First-principles data

Crystal, Theory, Remark, "Forward barrier Ea,fwd, referenced to the adsorbed reactant [eV]", ETS − E(gas-phase reactant) [eV]
SiF2(CH3)2* fragmentation step giving SiF2CH3* + CH3* on an Ru(0001) slab, r2SCAN+rVV10//rev-vdW-DF2, the same calculation in rev-vdW-DF2 missed its lab check, 0.61, 0.04